Q: What does r2SCAN meta-GGA give for V_O^{0} in IrMg2CuO6 [No. 1] (O-rich limit)?
A: The formation energy is 2.7 eV.

Task: estimate the r2SCAN meta-GGA result for V_O^{0} in IrInScO6 [No. 150] (O-rich limit).
Answer: formation energy 2.8 eV

Task: estimate the r2SCAN meta-GGA result for a neutral Cu vacancy in Cu2CdSnTeS3 [Cm] (Cu-rich).
Answer: formation energy 0.4 eV

Q: What does r2SCAN+rVV10 give for V_Zn^{0} in Be3ZnTe4 [No. 215] (Zn-rich limit)?
A: The formation energy is 2.6 eV.

Task: estimate the r2SCAN+rVV10 result for V_In^{0} in In2TeS4 [No. 87] (In-rich limit).
Answer: formation energy 3.9 eV

Q: What does r2SCAN meta-GGA give for a neutral Ti vacancy in TiMn2Al5 [I4/mmm] (Ti-rich)?
A: The formation energy is 2.3 eV.

Q: What does r2SCAN meta-GGA give for V_N^{0} in In3Sc7N2 [No. 139] (N-rich limit)?
A: The formation energy is 5.0 eV.

Q: What does r2SCAN meta-GGA give for V_N^{0} in MoZnN2 [No. 186] (N-rich limit)?
A: The formation energy is 2.7 eV.